{"compound": "monoclinic La3O3Se", "space_group": "C2/m, monoclinic", "system": "(1 0 0)-oriented surface", "method": "r2SCAN", "surface energy per unit area [J m⁻²]": 0.5}
{"compound": "HfZr2N", "space_group": "Cmc21", "method": "r²SCAN+rVV10", "formation enthalpy [eV per atom]": -1.1}
{"compound": "tetragonal CrNi15Sb4", "space_group": "P4/mmm, tetragonal", "method": "r2SCAN", "bulk elastic modulus [GPa]": 188}
{"compound": "LaNi2Rh3", "space_group": "P6/mmm", "system": "pair: Ni Rh", "method": "a learned potential", "lowest energy to swap two atoms with a machine-learned force field (MLFF-optimized cells, not reoptimized by DFT) [eV]": 0.30, "lowest alternative site-ordering energy with the crystal as zero, by MLIP on cells optimised with the MLIP and not DFT (smallest cells, or any cell when clearly below zero) [meV atom⁻¹]": 43}